| crystal | case | method | remark | result |
|---|---|---|---|---|
| aqueous cleavage of the Si-O bond of SiF-O at a corner of the cube Si8O12, whose other corners bear H (a cluster model of SiO2) by HF | 1 M etchant, 3 more waters treated explicitly, associative channel | PBE0-D3(BJ)/SMD//B3LYP-D4 | this method missed its lab check | Gibbs energy of the reactant complex relative to the separated reactants (25 °C) 31.3 kJ/mol; Gibbs energy of the first transition state relative to the separated reactants (Si-F forms and 2 H transfers, 25 °C) 67.5 kJ/mol; Gibbs energy of the first intermediate relative to the separated reactants (adduct, 25 °C) 46.7 kJ/mol; Gibbs energy of the second transition state relative to the separated reactants (H transfer, 25 °C) 55.8 kJ/mol; Gibbs energy of the second intermediate relative to the separated reactants (adduct, 25 °C) 57.8 kJ/mol; Gibbs energy of the third transition state relative to the separated reactants (Si-O breaks, 25 °C) 60.2 kJ/mol |
| aqueous cleavage of the Si-O bond of the silicon oxynitride cluster model Si(NH2)2(OH)-OSiH3 by OH⁻ with N(CH3)4⁺ | 3 additional explicit water molecules, 1 M preassociated etchant, associative pathway | LC-ωPBE-D3(BJ)/SMD//B3LYP-D4 | this method missed its lab check | Gibbs energy of the reactant complex relative to the separated reactants (25 °C) -1.3 kJ/mol; Gibbs energy of the first transition state relative to the separated reactants (Si-O forms, 25 °C) 48.6 kJ/mol; Gibbs energy of the intermediate relative to the separated reactants (adduct, 25 °C) 15.8 kJ/mol; Gibbs energy of the second transition state relative to the separated reactants (Si-O breaks, 25 °C) 41.4 kJ/mol; Gibbs energy of the product complex relative to the separated reactants (25 °C) -2.6 kJ/mol |
| Si-Si oxidation by H2SO5(aq) at Si(OH)2-Si (edge of H-passivated Si10 cage, Si(100) cluster model) | 3 more explicit waters, c(etchant) = 1 mol/L, etchant preassembled, oxidation in multiple steps | LC-ωPBE-D3(BJ)/SMD//B3LYP-D4 | this method missed its lab check | Gibbs energy of the reactant complex relative to the separated reactants (25 °C) 14.9 kJ/mol; Gibbs energy of the first transition state relative to the separated reactants (Si-O forms and H transfer, 25 °C) 75.8 kJ/mol; Gibbs energy of the intermediate relative to the separated reactants (adduct, 25 °C) 47.3 kJ/mol; Gibbs energy of the second transition state relative to the separated reactants (Si-O forms, Si-Si breaks, O-O breaks and 2 H transfers, 25 °C) 95.6 kJ/mol; Gibbs energy of the product complex relative to the separated reactants (25 °C) -501.1 kJ/mol |
| the aqueous cleavage of the Si-Si bond of Si(OH)-Si at a corner of a ten-atom cage cut from silicon and capped with H, as on a (111) face (a cluster model of silicon) by HF with H3O⁺ | 3 further explicit waters, etchant at 1 mol/L, its parts already together, associative path | r2SCAN-D4/SMD//B3LYP-D4 | this method missed its lab check | Gibbs energy of the reactant complex relative to the separated reactants (25 °C) 21.9 kJ/mol; Gibbs energy of the first transition state relative to the separated reactants (Si-F forms and H transfer, 25 °C) 88.6 kJ/mol; Gibbs energy of the intermediate relative to the separated reactants (adduct, 25 °C) 78.8 kJ/mol; Gibbs energy of the second transition state relative to the separated reactants (Si-Si breaks and 3 H transfers, 25 °C) 108.5 kJ/mol; Gibbs energy of the product complex relative to the separated reactants (25 °C) -55.4 kJ/mol |
| aqueous-phase water attack that cleaves the Si-O bond of a low-k carbon-doped oxide model (the Si(CH3)(OH)2-OSiH3 cluster) | associative mechanism, in pure water, 6 extra water molecules treated explicitly | r2SCAN-D4/SMD//B3LYP-D4 | this method missed its lab check | Gibbs energy of the reactant complex relative to the separated reactants (25 °C) 0.0 kJ/mol; Gibbs energy of the intermediate relative to the separated reactants (adduct, 25 °C) 77.4 kJ/mol; Gibbs energy of the second transition state relative to the separated reactants (Si-O breaks, 25 °C) 85.6 kJ/mol; Gibbs energy of the product complex relative to the separated reactants (25 °C) 20.4 kJ/mol |
| the aqueous cleavage of the Si-H bond of Si(OH)-H on an edge of a ten-atom cage cut from silicon and capped with H, as on a (100) face (a cluster model of silicon) by F⁻ with NH4⁺ | 3 further explicit waters, etchant at 1 mol/L, its parts already together, associative path | LC-ωPBE-D3(BJ)/SMD//B3LYP-D4 | this method missed its lab check | Gibbs energy of the reactant complex relative to the separated reactants (25 °C) 15.3 kJ/mol; Gibbs energy of the intermediate relative to the separated reactants (adduct, 25 °C) 40.5 kJ/mol; Gibbs energy of the second transition state relative to the separated reactants (Si-H breaks and H transfer, 25 °C) 78.5 kJ/mol; Gibbs energy of the product complex relative to the separated reactants (25 °C) -38.6 kJ/mol |
| aqueous cleavage of the Si-O bond of Si(OH)-O at a corner of the cube Si8O12, whose other corners bear H (a cluster model of SiO2) by acid hydrolysis with H3O⁺ | 1 M etchant, 3 more waters treated explicitly, associative channel | ωB97M-V/C-PCM//B3LYP-D4 | this method missed its lab check; probably too high, as the hydronium must stay beside the bond | Gibbs energy of the reactant complex relative to the separated reactants (25 °C) 44.9 kJ/mol; Gibbs energy of the first transition state relative to the separated reactants (Si-O forms and H transfer, 25 °C) 84.1 kJ/mol; Gibbs energy of the first intermediate relative to the separated reactants (adduct, 25 °C) 84.9 kJ/mol; Gibbs energy of the second intermediate relative to the separated reactants (adduct, 25 °C) 94.7 kJ/mol; Gibbs energy of the third transition state relative to the separated reactants (Si-O breaks, 25 °C) 98.3 kJ/mol; Gibbs energy of the product complex relative to the separated reactants (25 °C) 50.0 kJ/mol |
| the aqueous oxidation of the Si-Si bond of SiF3-SiH(SiH3)2 (a cluster model of silicon) by HO2⁻ | 3 further explicit waters, etchant at 1 mol/L, multistep oxidation | LC-ωPBE-D3(BJ)/SMD//B3LYP-D4 | this method missed its lab check | Gibbs energy of the reactant complex relative to the separated reactants (25 °C) 15.4 kJ/mol; Gibbs energy of the intermediate relative to the separated reactants (adduct, 25 °C) -53.8 kJ/mol; Gibbs energy of the second transition state relative to the separated reactants (Si-O forms, Si-Si breaks, O-O breaks and H transfer, 25 °C) 9.8 kJ/mol; Gibbs energy of the product complex relative to the separated reactants (25 °C) -577.9 kJ/mol |
| aqueous cleavage of the Si-O bond of Si(OH)2-O in the ring Si(OH)2O(SiH2O)3 (a cluster model of SiO2) by HO2⁻ (keeping its O-O bond) | 1 M etchant, 3 more waters treated explicitly, associative channel | ωB97M-V/C-PCM//B3LYP-D4 | this method missed its lab check | Gibbs energy of the reactant complex relative to the separated reactants (25 °C) -23.1 kJ/mol; Gibbs energy of the first transition state relative to the separated reactants (Si-O forms, 25 °C) 17.6 kJ/mol; Gibbs energy of the intermediate relative to the separated reactants (adduct, 25 °C) -1.5 kJ/mol; Gibbs energy of the second transition state relative to the separated reactants (Si-O breaks, 25 °C) 33.7 kJ/mol; Gibbs energy of the product complex relative to the separated reactants (25 °C) -6.9 kJ/mol |
| reaction of H3O⁺(aq) with the GeO2 model cluster Ge(OH)3-OGe(OH)3 that hydrolyzes the Ge–O bond | 1 M etchant, 6 more waters treated explicitly, associative channel | LC-ωPBE-D3(BJ)/SMD//B3LYP-D4 | this method missed its lab check; probably too high, as the hydronium must stay beside the bond | Gibbs energy of the reactant complex relative to the separated reactants (25 °C) 20.8 kJ/mol; Gibbs energy of the first transition state relative to the separated reactants (Ge-O forms, 25 °C) 48.7 kJ/mol; Gibbs energy of the first intermediate relative to the separated reactants (adduct, 25 °C) 37.8 kJ/mol; Gibbs energy of the second transition state relative to the separated reactants (H transfer, 25 °C) 43.5 kJ/mol; Gibbs energy of the second intermediate relative to the separated reactants (adduct, 25 °C) 42.5 kJ/mol; Gibbs energy of the third transition state relative to the separated reactants (H transfer, 25 °C) 46.5 kJ/mol |
| Si(OH)3-GeH3 Si-Ge bond oxidation by peracetic acid (PAA) with HF in water, cluster model of SiGe | 3 more explicit waters, c(etchant) = 1 mol/L, etchant preassembled, oxidation in multiple steps | LC-ωPBE-D3(BJ)/SMD//B3LYP-D4 | this method missed its lab check | Gibbs energy of the reactant complex relative to the separated reactants (25 °C) 14.6 kJ/mol; Gibbs energy of the first transition state relative to the separated reactants (Si-O forms and H transfer, 25 °C) 69.1 kJ/mol; Gibbs energy of the intermediate relative to the separated reactants (adduct, 25 °C) 62.2 kJ/mol; Gibbs energy of the second transition state relative to the separated reactants (Ge-O forms, Si-Ge breaks and O-O breaks, 25 °C) 100.8 kJ/mol; Gibbs energy of the product complex relative to the separated reactants (25 °C) -472.7 kJ/mol |
| the aqueous cleavage of the Si-O bond of Si(OH)3-OAl(OH)2(H2O) (a cluster model of a silicate of Al) by acid hydrolysis with H3O⁺ | 3 further explicit waters, etchant at 1 mol/L, associative path | ωB97M-V/C-PCM//B3LYP-D4 | this method missed its lab check; includes the metal's uptake of water; the metal may hold too few waters; forms with a further bridge, which can be much lower, were left out | Gibbs energy of the reactant complex relative to the separated reactants (25 °C) -42.0 kJ/mol; Gibbs energy of the first intermediate relative to the separated reactants (adduct, 25 °C) 26.4 kJ/mol; Gibbs energy of the second transition state relative to the separated reactants (H transfer, 25 °C) 36.1 kJ/mol; Gibbs energy of the second intermediate relative to the separated reactants (adduct, 25 °C) 12.2 kJ/mol; Gibbs energy of the third transition state relative to the separated reactants (Si-O breaks, 25 °C) 28.5 kJ/mol |
| the aqueous cleavage of the Si-H bond of Si(SiH3)F2-H (a cluster model of silicon) by HF with H3O⁺ | 3 further explicit waters, etchant at 1 mol/L, its parts already together, associative path | ωB97M-V/C-PCM//B3LYP-D4 | this method missed its lab check | Gibbs energy of the reactant complex relative to the separated reactants (25 °C) 39.7 kJ/mol; Gibbs energy of the intermediate relative to the separated reactants (adduct, 25 °C) 64.3 kJ/mol; Gibbs energy of the second transition state relative to the separated reactants (Si-H breaks and H transfer, 25 °C) 80.1 kJ/mol; Gibbs energy of the product complex relative to the separated reactants (25 °C) -82.6 kJ/mol |
| the aqueous cleavage of the Si-N bond of SiF3-NHSiH3 (a cluster model of silicon nitride) by HF | 4 further explicit waters, etchant at 1 mol/L, associative path | ωB97M-V/C-PCM//B3LYP-D4 | this method missed its lab check | Gibbs energy of the reactant complex relative to the separated reactants (25 °C) 33.0 kJ/mol; Gibbs energy of the first transition state relative to the separated reactants (Si-F forms and H transfer, 25 °C) 38.1 kJ/mol; Gibbs energy of the first intermediate relative to the separated reactants (adduct, 25 °C) 7.9 kJ/mol; Gibbs energy of the second transition state relative to the separated reactants (H transfer, 25 °C) 7.0 kJ/mol; Gibbs energy of the second intermediate relative to the separated reactants (adduct, 25 °C) -12.3 kJ/mol; Gibbs energy of the third transition state relative to the separated reactants (Si-O forms, 25 °C) 0.0 kJ/mol |
| the aqueous cleavage of the Si-Si bond of Si(OH)3-SiF3 (a cluster model of silicon) by water | 3 further explicit waters, in pure water, associative path | ωB97M-V/C-PCM//B3LYP-D4 | this method missed its lab check | Gibbs energy of the reactant complex relative to the separated reactants (25 °C) 6.9 kJ/mol; Gibbs energy of the first transition state relative to the separated reactants (Si-O forms, 25 °C) 32.1 kJ/mol; Gibbs energy of the first intermediate relative to the separated reactants (adduct, 25 °C) 32.9 kJ/mol; Gibbs energy of the second transition state relative to the separated reactants (Si-Si breaks and H transfer, 25 °C) 57.9 kJ/mol; Gibbs energy of the second intermediate relative to the separated reactants (with the bond broken and a new group on the center, 25 °C) 25.0 kJ/mol; Gibbs energy of the third transition state relative to the separated reactants (H transfer, 25 °C) 16.9 kJ/mol |
| aqueous Sn-O scission with H3PO4 as the etching species (Sn(OH)3-OSn(OH)3 cluster for SnO2) | no explicit water beyond the model, etchant concentration 1 mol·L⁻¹, initial binding of the new group at the metal | ωB97M-V/SMD//B3LYP-D4 | this method missed its lab check; includes the metal's uptake of water; the metal may hold too few waters; forms with a further bridge, which can be much lower, were left out | Gibbs energy of the reactant complex relative to the separated reactants (25 °C) -9.9 kJ/mol; Gibbs energy of the first transition state relative to the separated reactants (Sn-O forms and H transfer, 25 °C) -7.2 kJ/mol; Gibbs energy of the first intermediate relative to the separated reactants (with the bond whole and a new group other than water on the metal, 25 °C) -52.8 kJ/mol; Gibbs energy of the second transition state relative to the separated reactants (Sn-O forms and H transfer, 25 °C) -8.4 kJ/mol; Gibbs energy of the second intermediate relative to the separated reactants (with the bond whole and a new group other than water on the metal, 25 °C) -46.5 kJ/mol; Gibbs energy of the third transition state relative to the separated reactants (Sn-O breaks, 25 °C) -31.8 kJ/mol |
| Ge–O bond cleavage in Ge(OH)-OGeOH (a cluster model of GeO) by F⁻ in aqueous solution | 1 M etchant, 3 more waters treated explicitly, associative channel | ωB97M-V/SMD//B3LYP-D4 | this method missed its lab check | Gibbs energy of the reactant complex relative to the separated reactants (25 °C) 24.2 kJ/mol; Gibbs energy of the first intermediate relative to the separated reactants (adduct, 25 °C) 11.1 kJ/mol; Gibbs energy of the second transition state relative to the separated reactants (2 H transfers, 25 °C) 28.8 kJ/mol; Gibbs energy of the second intermediate relative to the separated reactants (adduct, 25 °C) 15.4 kJ/mol; Gibbs energy of the third transition state relative to the separated reactants (2 H transfers, 25 °C) 25.2 kJ/mol; Gibbs energy of the third intermediate relative to the separated reactants (adduct, 25 °C) 4.0 kJ/mol |
| aqueous Si–N hydrolysis of the Si(NH2)2(OH)-NHSiH3 cluster model of SiN_x with water as the attacking species | 1 further explicit water, in pure water, associative path | r2SCAN-D4/SMD//B3LYP-D4 | this method missed its lab check | Gibbs energy of the reactant complex relative to the separated reactants (25 °C) 5.0 kJ/mol; Gibbs energy of the first transition state relative to the separated reactants (Si-O forms and 2 H transfers, 25 °C) 56.5 kJ/mol; Gibbs energy of the first intermediate relative to the separated reactants (adduct, 25 °C) -13.1 kJ/mol; Gibbs energy of the second intermediate relative to the separated reactants (adduct, 25 °C) 32.3 kJ/mol; Gibbs energy of the third intermediate relative to the separated reactants (adduct, 25 °C) 23.3 kJ/mol; Gibbs energy of the fourth transition state relative to the separated reactants (Si-N breaks, 25 °C) 26.3 kJ/mol |
| Si-Si bond oxidation by H2O2 with F⁻ ions in aqueous solution, SiH(SiH3)F-SiH3 cluster model of silicon | 3 more explicit waters, c(etchant) = 1 mol/L, etchant preassembled, oxidation in multiple steps | DLPNO-CCSD(T)/CBS//B3LYP-D4 plus ωB97M-V/SMD solvation | this method missed its lab check | Gibbs energy of the reactant complex relative to the separated reactants (25 °C) 19.5 kJ/mol; Gibbs energy of the intermediate relative to the separated reactants (adduct, 25 °C) 25.1 kJ/mol; Gibbs energy of the second transition state relative to the separated reactants (Si-O forms, Si-Si breaks, O-O breaks and 3 H transfers, 25 °C) 43.4 kJ/mol; Gibbs energy of the product complex relative to the separated reactants (25 °C) -540.6 kJ/mol |